1. m-HfO2, complex of Sc substituting for Hf and the Li interstitial, charge +1, spin 1/2, about C1 symmetry, nucleus: Li with 5 O at 1.83 to 2.14 Å, 1 Sc at 2.43 Å and 2 Hf at 2.66 to 2.81 Å, part of the defect, 2.14 Å from the atom with the most spin: PBEsol on HSE06 geometries ⁷Li Fermi contact coupling A_iso -2.33 MHz, axial component b of the ⁷Li hyperfine tensor (A∥ = A_iso + 2b) 1.18 MHz, ⁷Li quadrupole coupling constant (QCC) 0.19 MHz, local spin population from Voronoi analysis -0.002 electrons
2. alpha-quartz SiO2 (P3221), complex of C substituting for Si and the Li interstitial, charge 0, spin 1/2, about C1 symmetry, nucleus: Li with 4 O at 1.70 to 2.26 Å, part of the defect, 2.87 Å from the atom with the most spin: HSE06 ⁷Li Fermi contact coupling A_iso 7.17 MHz, axial component b of the ⁷Li hyperfine tensor (A∥ = A_iso + 2b) 1.08 MHz, ⁷Li quadrupole coupling constant (QCC) 0.27 MHz, η 0.66, local spin population from Voronoi analysis 0.009 electrons, s-orbital spin population in the atom's PAW sphere 0.001 electrons
3. wurtzite GaN, complex of Li substituting for Ga and the Li interstitial, charge 0, spin 1/2, about Cs symmetry, nucleus: Li with 3 N at 1.96 to 2.05 Å, 1 Li at 2.03 Å and 4 Ga at 2.43 to 2.62 Å, part of the defect, 1.96 Å from the atom with the most spin: PBEsol on HSE06 geometries ⁷Li Fermi contact coupling A_iso 2.95 MHz, axial component b of the ⁷Li hyperfine tensor (A∥ = A_iso + 2b) 2.43 MHz, ⁷Li quadrupole coupling constant (QCC) -0.25 MHz, local spin population from Voronoi analysis 0.017 electrons
4. wurtzite AlN (P63mc), complex of Li substituting for Al and the H interstitial, charge +1, spin 1, about Cs symmetry, nucleus: Li with 4 N at 1.90 to 2.16 Å, 1 H at 1.91 Å and 3 Al at 2.50 to 2.54 Å, part of the defect, 2.03 Å from the atom with the most spin: DD-PBE0 on HSE06 geometries (remark: the ground state is unsure) ⁷Li Fermi contact coupling A_iso 12.0 MHz, axial component b of the ⁷Li hyperfine tensor (A∥ = A_iso + 2b) 2.43 MHz, ⁷Li quadrupole coupling constant (QCC) 0.28 MHz, local spin population from Voronoi analysis 0.085 electrons